Compound; Case; Functional; Remark; ⁹¹Zr Fermi contact term A_iso [MHz]
m-ZrO2; Cl–F complex (Cl_O–F_i), charge +1, spin 1/2, on the O site with 3 Zr at a mean 2.09 Å, about C1 symmetry, nucleus: Zr with 7 O at 2.06 to 2.26 Å, 2.26 Å from the atom with the most spin; PBEsol on HSE06 geometries; "this charge is never the stable one; the isotropic part is numerically unsure by about 3 MHz; the isotropic part lacks core polarization"; 6.52